crystal, symmetry, theory, result
Ta2La3O2N5, "I4/mmm, no. 139", DFT (r2SCAN), shear modulus 99.7 GPa; Young's modulus 257 GPa; Poisson ratio 0.29; density 8.55 g/cm³; hydrostatic bulk modulus 203 GPa; universal anisotropy index 0.03
La5YSe6, C2/m, r2SCAN+rVV10, field gradient Vzz (Y) 0.59 ×10²¹ V/m²; field gradient's asymmetry (Y) 0.02
Pt2YLiGe2, "P-3m1, no. 164", DFT (r2SCAN), unscreened plasma energy of free electrons 5.89 eV; least unscreened plasma energy over polarisations 4.31 eV; lowest plasmon 15.88 eV; plasmonic quality −ε1/ε2 at 633 nm 0.62; sunlight absorbed by an opaque piece 38 %; daylight through a 10 nm film 46 %
infinite-layer CuSrO2, "P4/mmm, no. 123", hybrid DFT (HSE06), electron effective mass 0.79 electron masses
Cs2AsS5, P-1, r2SCAN+rVV10, volume 31 Å³ per atom
MnMoTa2, "Pmma, no. 51", DFT (r2SCAN), calculated band gap 0.0 eV
Ni2MgPr2, "P4/mbm, no. 127", DFT (r2SCAN), states at the Fermi level per eV per atom of its element (Pr 5d) 0.91; states at the Fermi level per eV per atom of its element (Ni 3d) 0.39
Sn6Co6La, "P6/mmm, no. 191", DFT (r2SCAN), "sizes of spin moments (with spin-orbit coupling, Co) 1.49 μB"
KCu7CdO2(SeO3)2Cl9, C2/m, DFT (r2SCAN), formation energy -0.9 eV per atom
Ca9In4H, I4/m, DFT (r2SCAN), mean Bader basin volume (Ca) 17.7 Å³; mean Bader basin volume (In) 61.2 Å³; mean Bader basin volume (H) 14.8 Å³
HfTl2Br5Cl, "I4mm, no. 107", r2SCAN+rVV10, "electrons per atom (filled shells, Tl 6s) 2.0; band centre from the valence band top (filled shells, Tl 6s) -3.47 eV; electrons per atom (filled shells, Tl 6p) 0.7; electrons per atom (filled shells, Hf 5d) 2.5; electrons per atom (filled shells, Br 4p) 5.3; band centre from the valence band top (filled shells, Br 4p) -1.54 eV"
diaboleite (Pb2CuO4H4Cl2), -, r2SCAN+U+rVV10, field gradient Vzz (Pb) -11.3 ×10²¹ V/m²; field gradient's asymmetry (Pb) 0.39; field gradient Vzz (Cu) -15.8 ×10²¹ V/m²; field gradient's asymmetry (Cu) 0.00; quadrupole coupling size (Cu) 84.2 MHz; highest NQR line (Cu) 42.1 MHz
SnGaY, "I41md, no. 109", DFT (r2SCAN), formation energy -0.5 eV per atom
Na2TlBiBr6, R3, r2SCAN+rVV10 shifted to the HSE06 gap, onset of direct absorption at 1 per μm 3.77 eV; calculated onset above band gap 0.08 eV; onset of direct absorption at 10 per μm 3.96 eV; direct absorption at 589 nm 0.00 per μm; efficiency of an ideal solar cell 0.5 μm thick by direct absorption 0.3 %
AlRu2Y2, "C2/c, no. 15", DFT (r2SCAN), interband ε2 (0.5 eV) 54; interband ε2 (0.75 eV) 31; interband ε2 (1 eV) 37; interband ε2 (1.25 eV) 33; interband ε2 (1.5 eV) 28; interband ε2 (2 eV) 23
Nb2TaO6, "P42/mnm, no. 136", DFT (r2SCAN), width of hyperbolic range 0.34 eV; mean interband ε2 from 800 to 2500 nm 7.1